First-principles data

MACE-MPA-0 (machine-learned potential) gives orthorhombic CaCu$_{3}$O$_{4}$ (Cmmm, orthorhombic) a modulus of rigidity (Hill average) of 42.69 GPa, a Young's modulus E in the Hill approximation of 111.7 GPa, a VRH Poisson's ratio of 0.308, a longitudinal wave speed c$_{L}$ in a polycrystal of 5.567 km/s, a transverse wave speed c$_{T}$ in a polycrystalline solid of 2.929 km/s and a Debye temperature from elastic wave velocities of 422.5 K. TASK gives monoclinic Ni$_{3}$Pd$_{2}$Al (C2/m, monoclinic) a density of states N(E) averaged over approximately E$_{F}$ ± 0.2 eV of 0.989 states/eV per atom. HSE03 gives tetragonal MnCo$_{2}$Pd$_{9}$ (P4/mmm, tetragonal) (cell parameters taken from MnCo$_{2}$Ni$_{9}$) a density of states N(E) averaged over approximately E$_{F}$ ± 0.4 eV of 0.433 states/eV per atom, a spin polarization near the Fermi level of -37.37 % and a largest local magnetic moment (spin contribution) of 4.050 μ_B. PBEsol gives tetragonal ordered IrIn$_{0.2}$Al$_{0.8}$ (P4/mmm, tetragonal) a formation energy of -0.76 eV atom⁻¹. LDA+SOC gives tetragonal ZrVMoGa$_{4}$ (I-4m2, tetragonal) an average volume per atom of 15.0 Å^3/atom. In the lab, SrO (Fm-3m) at ambient pressure shows an electron mass of 0.77 m_e (polaron, Hall mobility). PBEsol predicts that CsCl-type strontia (external pressure of 15 GPa) has a m$_{e}$* of 0.45 m_e. LDA (VWN) predicts that PdNi2Zn (P4/mmm) (on the lattice of PdNi2Al) has a net magnetization of 0.24 μB per atom. TM predicts that trigonal SbTeBr (P3m1, trigonal) has a calculated band-gap energy of 0.92 eV.